First-principles data

crystal	space group	case	lab value	theory	remark	result
As1 In3 P2	Imm2	-	-	PBE+D3	-	heat of formation -0.23 eV/atom
Ga1 Li2 Pd1	F-43m	-	-	vdW-DF2	-	calculated band gap 0.00 eV
Si4 Ti1 W1	Amm2	-	-	SevenNet-0 (machine-learned potential)	-	heat of formation -0.43 eV/atom
Ag3Fe	Fm-3m	-	-	BLYP	-	mean density of states in a window of roughly ±0.2 eV centred on EF 0.784 states/eV per atom; ⟨vF⟩ 3.971 10⁵ m/s; spin polarisation near the Fermi level -63.40 %; maximum spin magnetic moment on a single atom 3.033 Bohr magnetons
Br1 Cs1	Fm-3m	same cell size and shape as CsCl	unstrained Br1 Cs1 (Pm-3m): static permittivity = 6.51 (298 K, at 1 MHz)	GGA-PBEsol	-	static dielectric constant 4.8
Cd2 S3 Se1 Zn2	R3m	+3% strain applied along the [0001] axis	-	Stillinger-Weber (force field)	-	volume per atom 23.1 Å³/atom
Ag6 I2 S1 Te1	C2	-0.75% strain applied along the [001] axis	-	GGA-PBE	-	volume per atom 26.9 Å³/atom
Ir1 Pb1 Th1	P-62m	-	-	PET-OMat-S (machine-learned potential)	-	volume per atom 23.9 Å³/atom
ordered ZnS0.875Se0.125	Pm	+3% strain applied along the [010] axis	-	PBE+D3(BJ)	-	calculated band gap 1.76 eV
B4 P1 Sb3	P-43m	-	-	GGA-PBEsol	without LO-TO splitting	highest Γ-point phonon frequency 667 1/cm
hcp Ni	P63/mmc	-	-	r²SCAN	without LO-TO splitting	highest Γ-point phonon frequency 292 1/cm
ordered GeSe0.5Te0.5	-	freestanding sheet, +6% in-plane biaxial strain	-	GLLB-SC	-	calculated band gap 1.74 eV